Simulation summary

| Crystal | Symmetry | Case | Functional | Remark | Result |
|---|---|---|---|---|---|
| K2Cd(SeO3)2 | No. 166 | - | r²SCAN | without LO-TO splitting | ω_max(Γ) 820 1/cm |
| CsHf2(PO4)3 | No. 167 | - | r²SCAN | - | vibrational free energy at 50 K 87 meV/atom; vibrational free energy at 100 K 85 meV/atom; vibrational free energy at 200 K 75 meV/atom; vibrational free energy at 298 K 59 meV/atom; vibrational free energy at 600 K -24 meV/atom; vibrational free energy at 1000 K -185 meV/atom |
| LiGa(SeO3)2 | No. 122 | - | r²SCAN | - | rms atomic displacement of lithium per Cartesian direction at 0 K 0.093 angstrom; rms atomic displacement of gallium per Cartesian direction at 0 K 0.038 angstrom; rms atomic displacement of selenium per Cartesian direction at 0 K 0.039 angstrom; rms atomic displacement of oxygen per Cartesian direction at 0 K 0.060 angstrom |
| ordered Sn0.5Ge0.5S | No. 26 | - | r²SCAN + SOC | The undoped crystal's own electrons and holes change the coefficient by 10 μV/K or more up to 10¹⁸ per cm³ at 900 K, and the second set's often at heavier doping and lower temperature too. Those values hang on the gap, and on giving electrons and holes the same relaxation time. r2SCAN usually makes a gap too narrow. HSE06 gives these bands a gap of 1.28 eV | intrinsic Seebeck coefficient along the a axis at 600 K 280 uV/K; intrinsic Seebeck coefficient along the a axis at 900 K 140 uV/K; intrinsic Seebeck coefficient along the b axis at 600 K -384 uV/K; intrinsic Seebeck coefficient along the b axis at 900 K -394 uV/K; c-axis Seebeck coefficient αc (undoped, T = 600 K) -486 uV/K; c-axis Seebeck coefficient αc (undoped, T = 900 K) -343 uV/K |
| Ti3AlC | Pm-3m | Al 2p core level, reference: aluminium, in space group 225 | r²SCAN | - | electron binding energy with the Fermi level taken as zero 72.03 eV; XPS chemical shift -0.67 eV; initial-state BE shift -0.91 eV; core-level shift due to final-state effects 0.25 eV |
| Ag3BiS3 | No. 161 | - | r²SCAN | - | hull distance 16 meV/atom; atomisation energy per atom 3.04 eV/atom; mass density 6.54 g/cc; formation energy with SOC -0.185 eV/atom |
| CrHf3Se8 | No. 166 | at T = 300 K | r²SCAN+rVV10 | - | cubic anharmonic force as a percentage of the harmonic force at classical thermal displacements 19; percent 4-phonon contribution to τ⁻¹ of heat-carrying phonons 6; percent of lattice heat conduction due to interband phonon tunneling 2 |
| Ca12Be17O29 | No. 216 | at T = 600 K | r²SCAN | - | κph 2.8 W/mK; lattice thermal conductivity without isotope scattering 2.8 W/mK; phonon thermal conductivity κph in grains of size 100 nm 2.3 W/mK; lattice thermal diffusivity αL 0.90 mm²/s; isochoric volumetric heat capacity 3.09 MJ/(m³ K); mode-heat-capacity-weighted average anharmonic linewidth as a percentage of frequency 4.2 |
| BaCu2GeSeS3 | No. 1 | - | r²SCAN | - | hull distance 49 meV/atom; atomisation energy per atom 4.03 eV/atom; mass density 4.47 g/cc |
| Ag2InGaS4 | No. 82 | electrons in the conduction band | r²SCAN + SOC | - | maximum S²σ/τ at 300 K 1.6 ×10¹⁰ W/(m K² s); maximum S²σ/τ at 600 K 4.3 ×10¹⁰ W/(m K² s); maximum S²σ/τ at 900 K 7.8 ×10¹⁰ W/(m K² s) |
| TmRuGe | No. 62 | - | r²SCAN | - | superconducting energy gap in the absence of 4f moments 0.35 meV; relative width of the SC gap distribution (4f moments ignored) 32 %; London penetration length excluding 4f moments 78 nm; coherence length in the absence of 4f local moments 110 nm; electronic heat capacity coefficient renormalised by electron-phonon coupling 9.0 mJ/(K² mol of formula units); total density of states at EF (spin up + spin down) 0.80 per eV per atom |
| RuP2O7 | No. 2 | - | r²SCAN | - | first moment of the normalized ruthenium partial phonon density of states 267 1/cm; first moment of the normalized phosphorus partial phonon density of states 626 1/cm; first moment of the normalized oxygen partial phonon density of states 531 1/cm |
| Mo2CoB2 | Immm | - | r²SCAN | - | rms atomic displacement of molybdenum per Cartesian direction at 298 K 0.046 angstrom; rms atomic displacement of cobalt per Cartesian direction at 298 K 0.053 angstrom; rms atomic displacement of boron per Cartesian direction at 298 K 0.065 angstrom |
| YSc3O6 | No. 11 | - | r²SCAN | - | dν/dP of the highest-wavenumber mode 4.6 cm-1/GPa; mode gamma of the highest-energy phonon 1.24; lowest Grüneisen parameter among modes from 50 cm-1 upward 0.74; bulk modulus of elasticity 181 GPa |
| SrBi2Te4 | R-3m | - | r²SCAN and r²SCAN+rVV10 | - | optical permittivity ε_opt 13.7; ionic dielectric constant 22.3; refractive index n 3.70; Δn 0.694; normal-incidence reflectance below the band gap 0.330; electronic polarisability 48.3 Å³ per formula unit |
| MgMoN2 | No. 194 | at T = 300 K | r²SCAN | - | κph 55 W/mK; lattice thermal conductivity without isotope scattering 67 W/mK; phonon thermal conductivity κph in grains of size 100 nm 29 W/mK; lattice thermal diffusivity αL 19 mm²/s; isochoric volumetric heat capacity 2.90 MJ/(m³ K); mode-heat-capacity-weighted average anharmonic linewidth as a percentage of frequency 0.42 |
| orthorhombic barium metaniobate | No. 20 | holes in the valence band | r²SCAN + SOC | The holes are so heavy that they may hop rather than move in bands, which the calculation assumes | Seebeck coefficient S at T = 600 K and doping concentration 1e+18 cm⁻³ 784 uV/K; Seebeck coefficient S at T = 600 K and doping concentration 1e+19 cm⁻³ 586 uV/K; Seebeck coefficient S at T = 600 K and doping concentration 1e+20 cm⁻³ 388 uV/K; Seebeck coefficient S at T = 600 K and doping concentration 1e+21 cm⁻³ 191 uV/K |
| PdNb2O6 | No. 15 | at T = 300 K | r²SCAN | - | lattice contribution to the thermal conductivity parallel to a 4.3 W/mK; LTC along the b-axis 4.6 W/mK; lattice thermal conductivity along [001] 8.7 W/mK |
| Nb3P6TeO24 | R3 | - | r²SCAN | has imaginary modes; may be too low, without LO-TO splitting | frequency of the highest phonon mode 1202 1/cm |
| Ti3O2 | No. 167 | - | r²SCAN | - | volume 11.1 A^3/atom |
| Sr3Cu2Sc2O5Se2 | No. 139 | - | r²SCAN | - | shortest Sc–O bond length 1.97 angstrom; shortest Cu–Se bond length 2.51 angstrom; shortest Sr–O bond length 2.54 angstrom |
| BaSr2Fe2O6 | I4/mmm | at 600 K | r²SCAN+U | - | lattice thermal conductivity along the a axis within a single 100 nm grain 2.2 W/mK; lattice contribution to the thermal conductivity along b within one grain of size 100 nm 2.2 W/mK; phonon thermal conductivity in the c direction inside one 100 nm grain 1.6 W/mK |
| Ti3NbN4 | No. 221 | Nb(3d) photoemission peak, reference: niobium, in space group 229 | r²SCAN | - | electron binding energy with the Fermi level taken as zero 204.31 eV; XPS chemical shift 2.01 eV; initial-state BE shift 2.14 eV; core-level shift due to final-state effects -0.12 eV |
| CuBS2 | P21 | holes | HSE06 + SOC | - | Seebeck coefficient S at T = 600 K and doping concentration 1e+18 cm⁻³ 778 uV/K; Seebeck coefficient S at T = 600 K and doping concentration 1e+19 cm⁻³ 580 uV/K; Seebeck coefficient S at T = 600 K and doping concentration 1e+20 cm⁻³ 382 uV/K; Seebeck coefficient S at T = 600 K and doping concentration 1e+21 cm⁻³ 192 uV/K |
| BaCu2O3 | No. 65 | at T = 300 K | r²SCAN | - | cubic anharmonic force as a percentage of the harmonic force at classical thermal displacements 21; percent 4-phonon contribution to τ⁻¹ of heat-carrying phonons 7; percent of lattice heat conduction due to interband phonon tunneling 4 |
| alpha-tungsten(VI) oxide | No. 130 | holes in the valence band | HSE06 + SOC | - | Seebeck coefficient S at T = 300 K and doping concentration 1e+18 cm⁻³ 793 uV/K; Seebeck coefficient S at T = 300 K and doping concentration 1e+19 cm⁻³ 594 uV/K; Seebeck coefficient S at T = 300 K and doping concentration 1e+20 cm⁻³ 397 uV/K; Seebeck coefficient S at T = 300 K and doping concentration 1e+21 cm⁻³ 206 uV/K |
| Ba3BiN | No. 194 | - | r²SCAN+rVV10 | - | rms atomic displacement of barium per Cartesian direction at 0 K 0.044 angstrom; rms atomic displacement of bismuth per Cartesian direction at 0 K 0.040 angstrom; rms atomic displacement of nitrogen per Cartesian direction at 0 K 0.068 angstrom |
| aluminum arsenate | No. 82 | electrons in the conduction band | HSE06 + SOC | - | Seebeck coefficient S at T = 300 K and doping concentration 1e+18 cm⁻³ -413 uV/K; Seebeck coefficient S at T = 300 K and doping concentration 1e+19 cm⁻³ -222 uV/K; Seebeck coefficient S at T = 300 K and doping concentration 1e+20 cm⁻³ -73 uV/K |
| Ba2ZnUO6 | Fm-3m | - | r²SCAN + SOC | - | relaxation-time-normalized electrical conductivity of the undoped crystal at 900 K 0.0014 ×10¹⁸ per Ω m s |
| CaVF6 | No. 2 | - | r²SCAN+U and HSE06 | - | static εr 6.2 |
| NaCrSeS | No. 160 | at T = 300 K | r²SCAN | - | median phonon group velocity (heat-carrying modes, κ_max direction) 2.0 km/s; median τph (heat carriers, highest-κ direction) 7.2 ps |
| AgTeO3 | No. 11 | holes in the valence band | r²SCAN + SOC | - | Seebeck coefficient S at T = 900 K and doping concentration 1e+18 cm⁻³ 811 uV/K; Seebeck coefficient S at T = 900 K and doping concentration 1e+19 cm⁻³ 616 uV/K; Seebeck coefficient S at T = 900 K and doping concentration 1e+20 cm⁻³ 417 uV/K; Seebeck coefficient S at T = 900 K and doping concentration 1e+21 cm⁻³ 217 uV/K |